Computed values

Q: What does r2SCAN+rVV10 give for Si0.5Ge0.5(100)-(2×1), with one Cl on each dimer atom, after adsorbing 0.8 O per nm² (1.23 nm² cell) (remark: a rebuilt layer, which a real surface needn't reach; from a provisional projection; one random arrangement of the alloy)?
A: The average ICOHP per intact back bond to Ge or Si prior to modification, for surface Si subsequently coordinated by 1 added O is -5.25 eV and the average ICOHP per intact back bond to Ge or Si on the modified surface, for surface Si coordinated by 1 added O is -5.40 eV.